DFT results

When RhCaO [P42/mmc, #131] is calculated with RPA@r2SCAN, the ΔH_f is -1.29 eV/atom.

We ran r2SCAN+rVV10 on Cr2SbTe6 [P-31m, #162] and found that its ΔH_f is -0.25 eV/atom.

When V2Mo3 [R-3m] is calculated with r2SCAN, the ΔH_f is -0.14 eV/atom.

When Sn3HfS4Te4 [C2, #5] is calculated with PBEsol, the ΔH_f is -0.48 eV/atom.

We ran SevenNet-l3i5 (machine-learned potential) on LaGeNbO6 [P-31c, #163] and found that its ΔH_f is -2.56 eV/atom.

We ran r2SCAN on IrFe3 [Immm, #71] and found that its ΔH_f is -0.16 eV/atom.

When ZnKN3O6 [R3, #146] is calculated with SevenNet-l3i5 (machine-learned potential), the ΔH_f is -0.65 eV/atom.

We ran MACE-MPA-0 (machine-learned potential) on C10H6As4O4 [Fmmm] (remark: doubtful: it includes the strain energy of another functional's geometry) and found that its ΔH_f is -0.18 eV/atom.

When AlAuTe2 [I-42d, #122] is calculated with PBEsol+D3(BJ), the ΔH_f is -0.15 eV/atom.

When ordered IrMoSi1.5Ge0.5 [P4mm, #99] is calculated with PBEsol, the ΔH_f is -0.27 eV/atom.

We ran PBEsol on Ni6Au2SnPb11 [Pm] and found that its ΔH_f is 0.04 eV/atom.

We ran PBEsol on Ni4PtRuSi6 [Pmm2, #25] and found that its ΔH_f is -0.57 eV/atom.

When HfNi4Cd [F-43m] is calculated with TM, the ΔH_f is -0.36 eV/atom.

We ran PET-MAD-S 1.6+D3(BJ) (machine-learned potential) on ordered In0.625Ga0.375Se0.875S0.125 [P3m1, #156] and found that its ΔH_f is -0.66 eV/atom.

We ran LDA on Tl2CaSe2O8 [R-3m, #166] (remark: doubtful: it includes the strain energy of another functional's geometry) and found that its ΔH_f is -1.42 eV/atom.

When Fe5Sn4Si [P4/mmm] is calculated with BEEF-vdW (remark: doubtful: it includes the strain energy of another functional's geometry), the ΔH_f is 0.27 eV/atom.

When orthorhombic PbCsBr3 is calculated with r2SCAN-L, the ΔH_f is -1.58 eV/atom.

When MnGe2SSe2 [Imm2, #44] is calculated with SOGGA11, the ΔH_f is -0.32 eV/atom.

When WNb3Te2S2Se4 [Pm, #6] is calculated with r2SCAN+rVV10, the ΔH_f is -0.83 eV/atom.

We ran HSE06 on La6SbPO6 [Cm, #8] and found that its ΔH_f is -3.02 eV/atom.

When ordered Sn0.5Ge0.5C5 [P3m1, #156] is calculated with MS0, the ΔH_f is 0.88 eV/atom.

We ran AM05 on HfAg2MgSe4 [I-4, #82] and found that its ΔH_f is -0.70 eV/atom.

We ran MS2 on AlIrBaO6 [P-31c, #163] (remark: doubtful: it includes the strain energy of another functional's geometry) and found that its ΔH_f is -1.90 eV/atom.

We ran r2SCAN+rVV10 on MnCo [Pnma, #62] and found that its ΔH_f is 0.31 eV/atom.

We ran LAK on FrRb2SbTe4 [I-42m] (remark: doubtful: it includes the strain energy of another functional's geometry) and found that its ΔH_f is -0.79 eV/atom.

We ran r2SCAN on TiTaSi2 [R-3m, #166] and found that its ΔH_f is -0.28 eV/atom.

When HgFeLa2O6 [R-3, #148] is calculated with r2SCAN, the ΔH_f is -2.37 eV/atom.

When Ti2ReS2Se4 [P3m1, #156] is calculated with r2SCAN+D3(BJ), the ΔH_f is -0.88 eV/atom.

We ran HSE06 on AlCoNbLi [F-43m, #216] and found that its ΔH_f is -0.24 eV/atom.

We ran PET-OMat-S (machine-learned potential) on B7NAs6 [I-4m2, #119] and found that its ΔH_f is 0.09 eV/atom.

When Co2WAl2 [I4/mmm] is calculated with RPA@PBEsol (remark: doubtful: it includes the strain energy of another functional's geometry), the ΔH_f is 0.32 eV/atom.

We ran LDA on AgUSi [P63/mmc, #194] (remark: doubtful: it includes the strain energy of another functional's geometry) and found that its ΔH_f is 0.04 eV/atom.